Simulation summary

Crystal, System, Functional, Remark, Result
W(110)/amorphous Al2O3/W(110) with an excess of 6.2 O atoms nm⁻², W atom (bonded to 3 O at 2.04 to 2.14 Å and 5 W at 2.65 to 3.12 Å; in the electrode's outer plane) in a stack, LAK ΔSCF on r2SCAN geometries, "atoms' shifts narrowly missed their lab check; one small model of the interface; the stack has a lower, rebuilt form", "EB(W 4f7/2) relative to EF, calibrated to one measured peak 31.78 eV; W 4f BE shift vs. the electrode-interior average 0.58 eV"
adsorbate-free W (110) facet, "surface W atom (bonded to 10 W, and to O and Mo of the adsorbate; level with the adsorbate-free surface's top heavy atom; one of 3 alike) beside the adsorbed product of the step MoO2Cl* → MoO2* + Cl* (earlier: MoO2Cl2 dissociates at its bond to Cl), 0.88 nm⁻² coverage", RPBE ΔSCF on r2SCAN+rVV10 geometries, "its lab check passed, but had no case like this; the product may have lower forms", "EB(W 4f7/2) (EF = 0, calibrated to one experimental line) 31.26 eV; XPS chemical shift of W 4f7/2 from the substrate component -0.13 eV"
amorphous HfO2 between W(110) electrodes with 6.2 more O per nm², W atom (bonded to 1 O at 2.10 Å and 9 W at 2.57 to 3.15 Å; in the electrode's outer plane) in a stack, LAK ΔSCF on r2SCAN geometries, "atoms' shifts narrowly missed their lab check; one small model of the interface; the stack has a lower, rebuilt form", "EB(W 4f7/2) relative to EF, calibrated to one measured peak 30.85 eV; W 4f BE shift vs. the electrode-interior average -0.31 eV"